Compound, System, Method, Remark, Result
"Si(100)-(2×1) with every dimer capped by one OH and one H, the OH groups aligned on one side of the row", "Cl atom (in Cl2S, which has no bond to the surface; bonded to S; one of 2 alike) of reacted SOCl2 (split into Cl2S (with no bond to the surface) and O (on Si)), coverage 0.85 × 10¹⁴ cm⁻²", PBEsol ΔSCF on r²SCAN+rVV10 geometries, "its lab check passed, but had no case like this; the surface is metastable, as it has a lower form; other products may be lower; less sure, as electrons probably drifted into a level that the hole pulls down", "Cl 2p3/2 core-level binding energy (CLBE, from the surface's pre-adsorption vacuum level, aligned to one measured peak) 204.63 eV"
a-In–Ga–Zn–O with cation ratio In:Ga:Zn = 2:3:1, "O atom (bonded to 2 In, 1 Ga and 1 Zn; 3.09 Å from the defect) at interstitial H (charge +1; as a hydroxyl; nearest metals Zn at 2.3 Å, Zn at 2.4 Å, Ga at 2.4 Å, Ga at 2.5 Å and In at 3.0 Å)", DFT-r2SCAN, "not checked against measurements; a learned potential made the glass; without the cell's charged background, about 0.2 eV higher per unit of positive charge; with the core hole its sign may differ", "O 1s binding energy shift without final-state effects, relative to the O average in the defect-free film 0.42 eV; O 1s binding energy shift in the initial-state approximation, relative to the same atom without the defect 0.09 eV"
Hf adatom on bare TaC(100), -, transition-state theory on rev-vdW-DF2 with r²SCAN+rVV10's prefactor, the same calculation in r2SCAN+rVV10 missed its lab check on barriers, single-path hopping rate in the most favorable direction at 25 °C 9e+09 s⁻¹; single-path hopping rate in the most favorable direction at 100 °C 2.3e+10 s⁻¹
Si–Si bond rupture in aqueous medium with F⁻ as the etching species (silicon represented by the cluster Si(SiH3)(OH)2–SiH3), "A-type (associative) path, +1 explicit H2O, 1 M etchant", ωB97M-V/C-PCM//B3LYP-D4, "this method missed its lab check; with so few waters the separated reactants lie too high, so the etchant seems too reactive", Gibbs free energy of the product complex relative to the separated reactants at 25 °C -109.3 kJ mol⁻¹
amorphous In-Ga-Zn oxide (In:Ga:Zn = 4:1:1), "In atom (bonded to 6 O at 2.07 to 2.49 Å), defect-free, quenched sample 7", r²SCAN with semicore states, "such values missed their lab check, which had only other elements; a learned potential made the glass", quadrupole coupling constant C_Q of ¹¹⁵In 234 MHz
MgO, "Sc on the Mg site adjacent to N on the O site (Sc(Mg)–N(O)), defect charge of 0", DFT-r2SCAN, -, "Mg Bader charge averaged over 2 atoms located 2.3 Å from the center of the defect 1.66 e; Mg Bader charge averaged over 2 atoms located 2.4 Å from the center of the defect 1.66 e; O Bader charge averaged over 4 atoms located 2.4 Å from the center of the defect -1.61 e; Mg Bader charge (one atom, 3.1 Å from the defect center) 1.66 e; O Bader charge averaged over 5 atoms located 3.2 Å from the center of the defect -1.66 e"
"Zr-doped layered hexagonal Al0.75Sc0.25N with charge-compensating cation vacancies (Zr on 6.25%, vacancies on 2.08% of cation sites), layers held flat", "Al32Sc12Zr3N48 SQS supercell, one configuration, coherent with wurtzite (0001) at -2% biaxial strain", DFT-PBEsol, not checked against measurements, lattice constant a 3.218 angstrom; c lattice parameter 4.585 angstrom
isolated slab with 6 metal-atom layers built from bulk antipolar Pbca Hf0.5Zr0.5O2 in the (001) orientation, "Miller indices for a 10.0 × 5.2 × 5.1 Å cell, alternating Hf and Zr planes, unpassivated, 1 Sr_Hf + 1 V_O per 53 Å² cell, dopants in the surface cation layer", r²SCAN on r²SCAN+rVV10 geometries, not checked against measurements, solution energy E_sol referenced to NaCl-type SrO and monoclinic HfO2 -1.299 eV per Sr; change in E_vac(dopant side) − E_vac(far side) due to doping -0.70 eV